Calculations on LaB₃N₄ in P6̄2c, No. 190 with r²SCAN, of the electrons alone, at long wavelengths yield a refractive index (RI) of 2.360 and a refractive index anisotropy (Δn) of 0.002.
Calculations on BaCu2S2 in I4/mmm with r²SCAN, of the electrons alone, at long wavelengths yield a refractive index (RI) of 2.891 and a refractive index anisotropy (Δn) of 0.110.
With r²SCAN, of the electrons alone, at long wavelengths, we obtain for AlTaO₄ in I4₁md, No. 109 a refractive index (RI) of 2.076 and a refractive index anisotropy (Δn) of 0.027.
Calculations on α-NaAlO₂ with r²SCAN, of the electrons alone, at long wavelengths yield a refractive index (RI) of 1.669 and a refractive index anisotropy (Δn) of 0.056. Experimentally, NaAlO2 (Pna21) has a refractive index of 1.566 (at 589 nm).
Calculations on BeIn₂Se₄ in I4̄2m, No. 121 with r²SCAN, of the electrons alone, at long wavelengths yield a refractive index (RI) of 2.587 and a refractive index anisotropy (Δn) of 0.025.
Calculations on wadeite-type K₂Si₄O₉ with r²SCAN, of the electrons alone, at long wavelengths yield a refractive index (RI) of 1.617 and a refractive index anisotropy (Δn) of 0.011. Experimentally, K2Si4O9 (amorphous) has a refractive index of 1.495 (at 589 nm).
Calculations on orthorhombic CaZrO3 in Pnma with r²SCAN, of the electrons alone, at long wavelengths yield a refractive index (RI) of 2.065 and a refractive index anisotropy (Δn) of 0.020. When it is measured, the refractive index is 2.05 (orthorhombic perovskite, at 589 nm, least principal value).
With r²SCAN, of the electrons alone, we obtain for YCuTe₂ in P3m1, No. 156 a refractive index (RI) of 3.250 and a refractive index anisotropy (Δn) of 0.036.
With r²SCAN, of the electrons alone, at long wavelengths, we obtain for Rb₂PtF₆ in P3̄m1, No. 164 a refractive index (RI) of 1.539 and a refractive index anisotropy (Δn) of 0.036. In the lab, it shows a refractive index of 1.541 (single crystal, middle principal value).
Calculations on Ba₂LaNbO₆ in C2/m, No. 12 with r²SCAN, of the electrons alone, at long wavelengths yield a refractive index (RI) of 2.119 and a refractive index anisotropy (Δn) of 0.018.
Calculations on Cs₂NaAlP₂ in Ibam, No. 72 with r²SCAN, of the electrons alone yield a refractive index (RI) of 2.377.
With r²SCAN, of the electrons alone, we obtain for LiPSe₃ in C2/m, No. 12 a refractive index (RI) of 2.609 and a refractive index anisotropy (Δn) of 0.464.
Calculations on Cs2BiReO6 in P3m1 with r²SCAN, of the electrons alone, at long wavelengths yield a refractive index (RI) of 1.614 and a refractive index anisotropy (Δn) of 0.079.
With r²SCAN, of the electrons alone, at long wavelengths, we obtain for AgSbP₂S₆ in P2₁, No. 4 a refractive index (RI) of 2.570 and a refractive index anisotropy (Δn) of 0.138.
With r²SCAN, of the electrons alone, at long wavelengths, we obtain for BaAlF5 in P212121 a refractive index (RI) of 1.487 and a refractive index anisotropy (Δn) of 0.015.
Calculations on NaAgSe in P4/nmm with r²SCAN, of the electrons alone, at long wavelengths yield a refractive index (RI) of 2.631 and a refractive index anisotropy (Δn) of 0.229.